compound & space group & system & functional & result & lab value \\
\hline
CsNaLi3Cl5 (cesium sodium lithium chloride) & Pmc2_1 & - & DFT (r2SCAN) & hydrostatic charge constant (dh) 0.0 pC/N; minimum principal converse piezoelectric coefficient d with the field along the polar axis -2.2 pC/N; largest shear component of the piezoelectric tensor dij 7.8 pC/N; max. thickness-shear k² 1.1 % & - \\
B2O3 & C2 & - & r2SCAN+rVV10 & heat of formation -2.52 eV per atom & B2O3 (phase not stated): formation enthalpy -1263.6 kJ/mol, or -2.6193 eV/atom (298 K) \\
Pr2ScRhO6 & P21/c & - & DFT-PBEsol & static k value 20.1 & - \\
Na3TlF6 (sodium thallium fluoride) & R3 & gap: HSE06, wavelength: 589, thickness: 500 & r2SCAN+rVV10 with independent particles and HSE06's gap, at long wavelengths & n(0) (IPA) 1.45; long-wavelength birefringence in the independent-particle approximation 0.007 & - \\